{"compound": "Sb2Y3Al3N8", "space_group": "Pm", "method": "PBE", "mean distance from Sb to its 4 nearest neighbours [Å]": 2.324}
{"compound": "ordered In0.75Al0.25Sb0.5P0.5", "space_group": "Pmm2", "method": "PBE", "mean distance from Sb to its 4 nearest neighbours [Å]": 2.777}